compound, space group, system, functional, calculated band gap [eV], experiment
BaBiTaO6, P-6c2, -, HSE06, 2.76, -
Sr2Al2SiO7, P21, -, r2SCAN, 4.96, "Sr2Al2SiO7 (tetragonal, P-421m): optical gap = 5.72 eV (powder, host absorption edge, undoped, diffuse reflectance)"
RbPbCl3, Pnma, -, HSE06 with spin-orbit coupling, 4.17, -
Gd2Os3Ir, P63/mmc, -, r2SCAN, 0.00, -
LiCaN, Pnma, start: HSE06, GW (G0W0 from HSE06), 2.91, -
Tl2HfCl6, Fm-3m, -, HSE06, 5.16, -
Cs2HgPb, Cmcm, -, HSE06, 0.71, -
Zr2MoRe3, P63/mmc, -, PBE, 0.00, -
Lu2PaS4, P2/m, -, r2SCAN, 0.00, -
CoMnO3(OH), Pm, -, HSE06, 2.53, -
B-V2O5, -, -, DD-r²SCANH, 2.58, V2O5 (Pmmn): band gap = 2.23 eV
CsTlO, C2/m, -, HSE06, 2.19, -